Calculated properties

Sc6IrTe2 (space group P-62m), (10-10) surface, ending in Sc over Te | r²SCAN | surface energy 0.7 J/m2
Y5Ga3 (space group P4/ncc), (001) surface, ending in Ga over 4 Y | r²SCAN | surface energy 1.1 J/m2
perovskite VMnO3(100) surface, terminated by 2 O over MnO | r²SCAN | surface energy 1.1 J/m2
double perovskite WMnCa2O6(10-1) surface, terminated by O over O, O and Ca | r2SCAN+U | surface energy 1.1 J/m2
Ba3(BO3)2 (space group R-3c), (10-11) surface, ending in O over BaBO | r²SCAN | surface energy 0.8 J/m2
PdCs2I2Br4(100) surface (space group I4/mmm), terminated by 2 Br over Cs2PdI2 | r2SCAN+rVV10 | surface energy 0.2 J/m2
perovskite scandium chromite(001) surface, terminated by 2 O over O | r2SCAN+U | surface energy 1.9 J/m2
Eu2CoS2O14Te2(010) surface (space group P-1), terminated by 2 O over O | r²SCAN | surface energy 0.3 J/m2
Mo2La2O7(010) surface (space group Pnnm), terminated by O over La, O and MoO | r²SCAN | surface energy 1.0 J/m2
ZnBaPF(100) surface (space group P4/nmm), terminated by ZnBaPF over ZnBaPF | r²SCAN | surface energy 0.7 J/m2
NiFe5O8 (space group R-3m), (0001) surface, ending in half a plane of Ni over Fe | r²SCAN | surface energy 1.5 J/m2
GaAu2Y(10-12) surface (space group P63/mmc), terminated by half a layer of Au over YAu | r²SCAN | surface energy 1.1 J/m2
NbNdNaKO5(101) surface (space group P4/nmm), terminated by half a layer of Na over half a layer of Na and 2 O | r²SCAN | surface energy 0.8 J/m2
rock-salt yttrium phosphide(110) surface, terminated by YP over YP | r²SCAN | surface energy 1.6 J/m2
Ga2RhRu(110) surface (space group Fm-3m), terminated by Ga2RhRu over Ga2RhRu | r²SCAN | surface energy 1.8 J/m2
BaUTiO6 (space group P21/c), (011) surface, ending in O over O and Ba | r²SCAN | surface energy 0.8 J/m2
gadolinium aluminate perovskite(100) surface (space group Pnma), terminated by 2 O over Gd, Al2O2, Gd, 2 O, 2 O, Gd and Al2O | r²SCAN | surface energy 1.7 J/m2
LiTa3O8 (space group C2/c), (010) surface, ending in 2 O over 2 O and Ta | r²SCAN | surface energy 1.2 J/m2
CuLaBaS3(101) surface (space group Pnma), terminated by S over S | r²SCAN | surface energy 0.6 J/m2
Pd4Si(010) surface (space group Cmmm), terminated by 2 Pd over Si | r²SCAN | surface energy 1.4 J/m2
Pd2ZrGa (space group Fm-3m), (100) surface, ending in half a plane of Pd over ZrGa | r²SCAN | surface energy 1.8 J/m2
Co2Tb2I(0001) surface (space group P63/mmc), terminated by half a layer of I over Tb | r²SCAN | surface energy 0.3 J/m2
Ge2Sb2Se5(01-13) surface (space group P-3m1), terminated by GeSbSe2 over Se | r2SCAN+rVV10 | surface energy 0.3 J/m2
infinite-layer SrCuO2 (space group P4/mmm), (100) surface, ending in half a plane of CuO over SrO | r²SCAN | surface energy 1.1 J/m2
InRu2Y6(100) surface (space group Immm), terminated by Y over Y and Y2Ru2In | r²SCAN | surface energy 1.0 J/m2
thorium tetraboride (ThB4) (space group P4/mbm), (100)-oriented surface, terminated by ThB over B | r²SCAN | surface energy 2.4 J/m2
AGSe (AgGaSe2) (space group Pmn21), (100)-oriented surface, terminated by AgGaSe2 over AgGaSe2 | r2SCAN+rVV10 | surface energy 0.3 J/m2
Rh3La(10-11) surface (space group R-3m), terminated by half a layer of La over Rh | r²SCAN | surface energy 1.6 J/m2
Ti4VRh3 (space group I4/mmm), (100) surface, ending in Ti4VRh3 over Ti4VRh3 | r²SCAN | surface energy 2.3 J/m2
Rh2Sc3Y2(001) surface (space group C2/m), terminated by half a layer of Sc over Y | r²SCAN | surface energy 1.2 J/m2
ceria (cerium dioxide) (space group Fm-3m), (110)-oriented surface, terminated by half a layer of CeO2 over CeO2 | r²SCAN | surface energy 1.1 J/m2 [experiment: CeO2 (Fm-3m): mean surface energy 1.16 J/m² (surface enthalpy, anhydrous surface, averaged over facets, calorimetry on nanoparticles)]
Au3Cu(110) surface (space group Pm-3m), terminated by half a layer of Au over CuAu | r²SCAN | surface energy 1.1 J/m2